Calculated properties

non-crystalline In–Ga–Zn oxide with [In]:[Ga]:[Zn] = 1:3:2, O atom (of a hydroxyl; neighbours Zn at 2.07 Å (which has 4 O), In at 2.12 Å (5 O); H at 0.974 Å; 0.97 Å from the defect) at interstitial H (charge +1; as a hydroxyl; nearest metals Zn at 2.4 Å, Zn at 2.5 Å, In at 2.6 Å, Ga at 2.6 Å and In at 2.7 Å), 1 eV line broadening, absolute energy scale set by the measured peak of ZnO | r²SCAN with half a core hole (remark: not checked against measurements; a learned potential made the glass) | absorption cross-section at the only O K-edge peak: 2.02 Mb
α-cristobalite SiO$_{2}$(101) slab bearing 4.9 single silanols (≡Si-OH) per square nanometer of surface, band of the bend of OH bonded to Si (mixed with the Si-O stretch of OH bonded to Si; motion of the slab's own bonds; the lower in wavenumber of 2 such; one mode per cell) at the reacting site after the step O-Ru(C5H5)* + H2O → O-Ru(OH)* + CpH (earlier: RuCp2 binds at O-H and loses Cp as CpH), slab model with a cell area of 1.6 nm² | rev-vdW-DF2 (remark: such values missed their lab check in r2SCAN+rVV10; the product may have lower forms) | ω$_{harm}$: 867 cm^-1
AlCl3 adsorbed on the Al/Ru-terminated RuAl(110) surface | rev-vdW-DF2 | shortest adsorbate-to-substrate Al–Ru bond distance: 2.61 Å | minimum Al(ads)-Al(surf) bond distance: 2.69 Å | shortest adsorbate-to-substrate Cl–Ru bond distance: 2.62 Å | length of the longest Al-Cl bond within the adsorbed species: 2.20 Å
HfO2 in Pca21, N on O's site next to Ti on Hf's site, charge 0, spin 1/2, on the O site with 3 Hf at a mean 2.10 Å, about C1 symmetry, nucleus: O with 3 Hf at 2.02 to 2.16 Å, 2.69 Å from the atom with the most spin | PBEsol on HSE06 geometries (remark: this charge is never the stable one; the electron may be partly the host's own) | Fermi contact hyperfine coupling a$_{iso}$ of ¹⁷O: -9.71 MHz | uniaxial hyperfine constant b of the oxygen-17 nucleus (A∥ = a + 2b): -7.95 MHz | electric quadrupole interaction constant eQV_zz/h of O-17: 1.58 MHz | Voronoi spin population of the atom: 0.049 electrons
antipolar orthorhombic (Pbca) Hf0.5Zr0.5O2 with Ga on 6.25% of the cation sites and P on 6.25% of the cation sites, stress-free, one quasi-random Hf14Zr14Ga2P2O64 cell | r²SCAN+rVV10 | mean net Bader charge of Ga: 2.01 e | mean net Bader charge of Hf: 2.73 e | mean net Bader charge of Zr: 2.69 e | mean net Bader charge of P: 3.84 e | mean net Bader charge of O: -1.37 e
the fourth transition state in the aqueous cleavage of the Si-O bond of SiF-O at a corner of the prism Si6O9, on the edge between its two triangles, whose other corners bear H (a cluster model of SiO2) by HF2⁻, 3 further explicit waters, etchant at 1 mol/L, associative path; at this point: Si-O breaks | B3LYP-D4/C-PCM | distance between the central Si and the leaving O: 3.028 Å | magnitude of the imaginary frequency ν‡: 44 cm^-1
bixbyite In$_{2}$O$_{3}$ in No. 206, Te$_{\mathrm{O}}$, overall spin moment 1 μB when the defect charge is +1, 0 μB when it is 0 | DD-r²SCAN (remark: one charge is never the lowest (negative U); the host also self-traps holes; such barriers missed their lab check, and real ones can be far lower) | non-radiative hole-capture barrier by Marcus theory, starting from charge state 0: 0.48 eV
near-interfacial oxygen vacancy in the Al$_{2}$O$_{3}$/Al$_{0.25}$Ga$_{0.75}$N(0001) system, in a-Al$_{2}$O$_{3}$, 0.8 Å from interface 1 with the Ga face (0001) of Al$_{0.25}$Ga$_{0.75}$N, bonded to 2 Al and 1 Ga | TASK (remark: one site in one model; a metastable level in HSE06; the same calculation in HSE06 missed its lab check) | defect transition level (+1/0) above E$_{V}$ of Al$_{0.25}$Ga$_{0.75}$N: 1.66 eV
F-terminated m-HfO$_{2}$(-111) (18.3 F nm⁻²), reaction Hf* + 4 F* + 4 Hacac(g) → Hf vacancy + Hf(acac)4(g) + 4 HF(g) at a top Hf atom (originally bonded to 6 F; already out on the surface, 6.3 Å from its lattice site), rebuilt surface geometry, in-plane cell area 1.31 nm² | ωB97M-V//r²SCAN+rVV10 (remark: r2SCAN+rVV10 missed its lab check on which materials etch; the surface has many rebuilt forms, and lower ones may exist; the surface is metastable, as it has a lower form) | energy change of the overall reaction per etched atom: 2.15 eV
amorphous In-Ga-Zn oxide (In:Ga:Zn = 2:1:3), O atom (bonded to 4 Zn; 3.73 Å from the defect) at an O vacancy holding two H (charge +2; as one H on metal and a hydroxyl; the missing O was bonded to 1 Ga and 3 Zn; nearest metals Zn at 1.9 Å, Zn at 2.0 Å, Zn at 2.3 Å, Ga at 3.1 Å and Zn at 3.4 Å) | LAK on r²SCAN geometries (remark: such values missed their lab check; a learned potential made the glass) | electric quadrupole coupling constant C_Q of the O-17 nucleus: -1.31 MHz
MgO, (Ga$_{\mathrm{Mg}}$–Na$_{\mathrm{Mg}}$) defect complex, charge state -1, total spin 1/2, approximate point group C2v | PBEsol on HSE06 geometries (remark: this charge is never the stable one) | total net spin on gallium atoms: 0.32 electrons | total net spin on magnesium atoms: 0.16 electrons | total net spin on sodium atoms: 0.00 electrons | total net spin on oxygen atoms: 0.52 electrons
BSG (Si$_{30}$B$_{8}$O$_{72}$, B:Si = 4:15), reaction B-O + H2 → B-H + H-O of one molecule with one B-O bond, single typical bond, r = 1.36 Å, nearest neighbors 3 O for the attacked B and 1 B + 1 Si for the leaving O, θ = 149° at that O, molecule alongside but not yet reacted | r²SCAN+rVV10 (remark: the glass is a bond-switching model) | QTAIM charge of the attacked B center: 2.44 e | AIM charge on the departing oxygen atom: -1.64 e | QTAIM charge of the molecule's attacking H atom: -0.01 e | Bader charge of the transferred hydrogen: 0.01 e